First-principles data

With r2SCAN meta-GGA, we obtain for BrH₂O₂Sc in P2₁/m a net magnetization of 0.0 μ_B/atom. With r2SCAN meta-GGA, we obtain for BaPt₂Zn₃ in P6/mmm a net magnetization of 0.0 μ_B/atom. Calculations on N₃Sr₃Tc in P6₃/m with DFT (PBEsol) (remark: the magnetic order is undecided) yield a net magnetization of 0.1 μ_B/atom. With r2SCAN meta-GGA, we obtain for strontium gadolinium tantalate (Sr₂GdTaO₆) in I4/m (remark: the magnetic order is undecided) a net magnetization of 0.7 μ_B/atom. With HSE06 hybrid DFT, we obtain for Li₂N₂Ti in C2/c a net magnetization of 0.0 μ_B/atom. With r2SCAN meta-GGA, we obtain for Li2MoO4 in I-42m a net magnetization of 0.0 μ_B/atom. With r2SCAN+rVV10, we obtain for Zn₂CoSe₃·8H₂O in P2₁ (remark: the magnetic order is undecided) a net magnetization of 0.0 μ_B/atom. With r2SCAN meta-GGA, we obtain for Ba₈Hg₂I₂O₇ in C222 a net magnetization of 0.0 μ_B/atom. Calculations on Ga₃Mo₃Nb in P-6m2 with r2SCAN+rVV10 yield a net magnetization of 0.0 μ_B/atom. With DFT (PBE), we obtain for lithium iodide (LiI) in P6₃mc a net magnetization of 0.0 μ_B/atom. Calculations on Mn₃NiTa₂ in P4/mmm with r2SCAN meta-GGA yield a net magnetization of 0.8 μ_B/atom. With r2SCAN meta-GGA, we obtain for AgMg₅ in R32 a net magnetization of 0.0 μ_B/atom. Calculations on Hf₃Mo₂Si₃ in P6₃/mcm with r2SCAN meta-GGA yield a net magnetization of 0.0 μ_B/atom. Calculations on LiLa2Pt3 in R-3m with DFT (PBE) yield a net magnetization of 0.0 μ_B/atom. With r2SCAN+U, we obtain for BrClCr in I4₁md a net magnetization of 0.0 μ_B/atom. Calculations on CoO₇PV in P2₁ with r2SCAN+U yield a net magnetization of 0.0 μ_B/atom. Calculations on Mn₃NaO₆ in Cmcm with r2SCAN meta-GGA (remark: the magnetic order is undecided) yield a net magnetization of 0.0 μ_B/atom. Calculations on manganese(III) bromide (MnBr₃) in R-3c with r2SCAN+U yield a net magnetization of 1.0 μ_B/atom. Calculations on CdCrF₅Tl in Pmmm with r2SCAN+U yield a net magnetization of 0.0 μ_B/atom. Calculations on Al₃MoO₆ in Pna2₁ with r2SCAN+U yield a net magnetization of 0.0 μ_B/atom. Calculations on Cs2CrP2 in P42/m with r2SCAN+rVV10 yield a net magnetization of 0.0 μ_B/atom. With r2SCAN meta-GGA, we obtain for Cr₂H₆K in I4₁/amd a net magnetization of 0.0 μ_B/atom. Calculations on SbF3 in Pm-3m with r2SCAN+rVV10 yield a net magnetization of 0.0 μ_B/atom. With r2SCAN+U, we obtain for iron(III) oxyfluoride (FeOF) in P31m a net magnetization of 0.6 μ_B/atom.